DFT results

Q: What does DFT-PBEsol give for MnFePtNi (Pmmm) (+3% biaxial strain in the (010) plane, other dimensions held) (remark: not the ground state)?
A: The mean density of states in a window of roughly ±0.2 eV centred on E_F is 1.316 states/eV per atom, the spin polarization around the Fermi energy is 7.80 %, the largest single-site spin moment (m_max) is 3.003 μB and the mean in-plane stress σ_∥ (positive = tensile) is 9.517 GPa.

Task: estimate the DFT-PBEsol result for Sn3Ge2Si (Cm).
Answer: mean density of states in a window of roughly ±0.2 eV centred on E_F 0.069 states/eV per atom

Q: What does MS2 give for GaSc2Y2N5 (R3m) ((0001) plane strained biaxially by -3%)?
A: The reciprocal of the direction-averaged inverse hole effective mass is 0.496 m_0.

Q: What does GFN1-xTB (tight binding) give for Al2Ga2P3As (Amm2) (uniaxial strain ∥ [010]: -2.4%)?
A: The strain energy is 3.838 meV per atom and the σ (uniaxial, tension positive) is -2.421 GPa.